1. adsorbate-free Ti(0001), Cl atom (in Cl4W; bonded to W, and to 2 Ti of the surface; one of 4 alike) of the adsorbed product of the step WCl5 → WCl4* + Cl*, surface concentration Γ = 0.84 nm⁻²: r2SCAN ΔSCF on r2SCAN+rVV10 geometries (remark: not checked against measurements; the product may have lower forms) Cl 2p3/2 binding energy shift relative to Cl bonded to H in gas-phase HCl (work function of the adsorbate-free surface added) -3.10 eV, Cl 2p3/2 BE shift, initial-state part (adsorbate-free surface WF added, reference: Cl bonded to H in gas-phase HCl) 1.05 eV, Cl 2p3/2 BE shift due to final-state effects, referenced to Cl bound to H in HCl vapor (WF of the adsorbate-free surface added to the BE) -4.15 eV
2. amorphous HfO2 with 6.7 F per nm², Cl atom (bonded to Si, and to Hf of the surface) of intact adsorbed SiCl4, coverage 0.84 per nm²: PBEsol ΔSCF on r2SCAN+rVV10 geometries (remark: not checked against measurements; one small patch, and a learned potential made the glass; the surface is metastable, as it has a lower form; at best metastable, as a reacted form is lower) Cl 2p3/2 XPS chemical shift referenced to the Cl atom bonded to Si in the free SiCl4 molecule -0.16 eV
3. bare CoSi2(111), ending in a Si-Co-Si trilayer, Cl atom (bonded to Si of the surface) of reacted MoOCl4 (split into Cl2MoO (on Co and Si), Cl (on Si) and Cl (on Co and Si)), coverage 0.91 per nm²: r2SCAN ΔSCF on r2SCAN+rVV10 geometries (remark: not checked against measurements; other products may be lower) Cl 2p3/2 binding energy shift relative to Cl bonded to Mo in gas-phase MoOCl4 (work function of the adsorbate-free surface added) -2.18 eV, Cl 2p3/2 BE shift, initial-state part (adsorbate-free surface WF added, reference: Cl bonded to Mo in gas-phase MoOCl4) -0.59 eV, Cl 2p3/2 BE shift due to final-state effects, referenced to Cl bound to Mo in MoOCl4 vapor (WF of the adsorbate-free surface added to the BE) -1.59 eV
4. α-cristobalite SiO2(101) with 2.4 OSiMe3 and 2.4 OH per nm², Cl atom (bonded to Nb; Cl-Nb 2.27 Å) of intact adsorbed NbCl5, coverage 0.61 per nm²: PBEsol ΔSCF on r2SCAN+rVV10 geometries (remark: not checked against measurements; one of several forms of this termination) Cl 2p3/2 core-level shift vs. the mean of the 5 Cl atoms bonded to Nb in gas-phase NbCl5 -1.33 eV
5. OH-terminated bixbyite Y2O3(111) with a bridging OH density of 3.1 nm⁻², Cl atom (in Cl3Ti; bonded to Ti, and to 2 Y of the surface; one of 2 alike) of the adsorbed product of the step O-H* + TiCl4 → O-TiCl3* + HCl, surface concentration Γ = 0.52 nm⁻²: PBEsol ΔSCF on r2SCAN+rVV10 geometries (remark: not checked against measurements; the product may have lower forms) Cl 2p3/2 XPS chemical shift referenced to the Cl atom bonded to Ti in the free TiCl4 molecule -3.29 eV
6. clean β-Si3N4(0001) slab, Cl atom (in Cl2Si; bonded to Si) of the adsorbed product of the step SiCl3* → SiCl2* + Cl* (earlier: Si2Cl6 dissociates at its bond to SiCl3; SiCl3 = trichlorosilyl), surface concentration Γ = 0.67 nm⁻²: HSE06 ΔSCF on r2SCAN+rVV10 geometries (remark: not checked against measurements; the surface is metastable, as it has a lower form; the product may have lower forms) Cl 2p3/2 XPS chemical shift referenced to the Cl atom bonded to Si in the free Si2Cl6 molecule -1.14 eV
7. bare AlN(10-10), Cl atom (bonded to 2 Al of the surface) of the adsorbed product of the step TiCl4 → TiCl3* + Cl*, coverage 1.08 per nm²: PBEsol ΔSCF on r2SCAN+rVV10 geometries (remark: not checked against measurements; the product may have lower forms) Cl 2p3/2 XPS chemical shift referenced to the Cl atom bonded to Ti in the free TiCl4 molecule -2.40 eV
8. bare Pd(111), Cl atom (in Cl4W; bonded to W) of the adsorbed product of the step WCl5 → WCl4* + Cl*, coverage 0.95 per nm²: RPBE ΔSCF on r2SCAN+rVV10 geometries (remark: not checked against measurements; the product may have lower forms) Cl 2p3/2 binding energy shift relative to Cl bonded to H in gas-phase HCl (work function of the adsorbate-free surface added) -4.16 eV